1. Ag2SrBa8 (space group C2/m): DFT-r2SCAN product of resistivity and electron mean free path along the least favourable axis 66.8 ×10⁻¹⁶ Ω m², current spin polarization 20 %